Simulation summary

crystal	symmetry	case	method	remark	result	experimental value
SbAsP2	P1	-	DFT (LDA)	-	volume per atom 21.3 Å3/atom	-
Ga8Se5S3	Cm	sheet, 2 layers	PBE+D3(BJ)	-	mean nearest-neighbour (NN) spacing 2.411 angstrom; thickness t measured between outermost atomic centres 12.81 angstrom; average layer-to-layer distance 7.893 angstrom	-
Zr2NiZnAl2	C2/m	(010) surface, 5.7 Å film	vdW-DF-C09	-	DOS near E_F (about ±0.2 eV) 0.830 states/eV per atom	-
SnGe2Te3(010)	Cm, no. 8	8.5 Å film	HSE03	-	ionization energy 4.69 eV	-
AuCdSn2(10-10)	P-3m1, no. 164	15.6 Å film	DFT-PBE	-	work function Φ 4.08 eV	-
ZrTiWSi6	P2, no. 3	neutral silicon vacancy (next to 9 Si, 1 Ti, 1 W and 3 Zr), 36-atom cell	DFT-PBEsol	-	DOS near E_F (about ±0.4 eV) 0.368 states/eV per atom	-
H4MnO2BrCl	Cm, no. 8	-	TPSS	-	total magnetic moment per atom 0.56 Bohr magnetons per atom	-
In4Al2PSb5	P3m1	neutral P-on-In antisite (site 3 of 4), 36-atom cell, from the pure elements	DFT-PBEsol	-	defect formation energy 1.40 eV	-
rock-salt InN	Fm-3m, no. 225	neutral nitrogen vacancy, 32-atom cell, In-rich	DFT-PBE	-	defect formation energy 1.55 eV	-
orthorhombic tridymite (SiO2)	C2221	(110) surface, 13.1 Å film	MACE-MPA-0 (machine-learned potential)	-	specific surface energy 1.69 J/m2	SiO2 (phase not stated): mean surface energy = 0.287 J/m² (surface free energy in vacuo)
CsRb2Sn3Br9	P-3m1	-	SevenNet-0 (machine-learned potential)	-	volume per atom 40.4 Å3/atom	-
NaCl-type LiH	-	-	DFT-PBE	-	harmonic average of the effective mass of holes over crystal directions 0.422 m_0; maximum phonon frequency at Γ (simulation cell) 1033 cm^-1	-
Hf5Co4Ni	P4/mmm, no. 123	-	PET-OMat-S (machine-learned potential)	-	E_f -0.40 eV/atom	-
MoSTe	P3m1	sheet, 1 layer	DFT (LDA)	doubtful: it includes the strain energy of another functional's geometry	E_f -0.58 eV/atom	-
CsRbSnI6	F-43m, no. 216	-	DFT (LDA)	-	volume per atom 40.3 Å3/atom	-
SnPbS2(110)	P4/mmm, no. 123	11.8 Å film	DFT-HSE06	-	calculated energy gap 1.54 eV	bulk SnPbS2 (Pnma): optical gap = 1.05 eV
FeB-type TiSi	-	-	DFT-PBE	-	volume per atom 14.9 Å3/atom	-
CuBiOTe	P4/nmm, no. 129	neutral oxygen vacancy, 32-atom cell, from the pure elements	DFT-r2SCAN	doubtful: it includes the strain energy of another functional's geometry	defect formation energy 3.34 eV	-
lautite (CuAsS)	Pnma	(010) surface, 5.6 Å film	DFT-PBE	doubtful: it includes the strain energy of another functional's geometry	specific surface energy 0.49 J/m2	-
InGaNAs(11-20)	P3m1, no. 156	5.7 Å film	DFT-PBE	-	ionization energy 5.12 eV	-
ordered Hf0.4Zr0.6N(100)	C2/m, no. 12	9.3 Å film	DFT-PBEsol	-	DOS near E_F (about ±0.2 eV) 0.311 states/eV per atom	-
B19 MoIr(110)	Pmma, no. 51	10.6 Å film	DFT-PBE	-	calculated energy gap 0.00 eV	bulk MoIr (Pmma): band gap = 0 eV (a metal, no gap)
Al6Sb5P	Cm, no. 8	-	MACE-MPA-0+D3(BJ) (machine-learned potential)	-	longitudinal wave speed c_L in a polycrystal 4.931 km s⁻¹; aggregate shear-wave velocity V_S 2.579 km s⁻¹; Debye temperature Θ_D from the average sound velocity 285.8 K	-
MoGeSi	Pnma, no. 62	-	DFT-PBEsol	-	DOS near E_F (about ±0.4 eV) 0.123 states/eV per atom	-